DFT results

WC run on BaSrCa2Sn2 (space group Pmn21) finished: calculated bandgap energy = 0.28 eV
HSE06 run on Cu3AsTe4 (space group I-42m), +2% uniaxial strain along [100], other dimensions held finished: calculated bandgap energy = 0.00 eV
PBEsol0 run on PtGeS (space group P2_13) finished: calculated bandgap energy = 2.21 eV
PBEsol run on ZrTaNb (space group I4mm) finished: calculated bandgap energy = 0.00 eV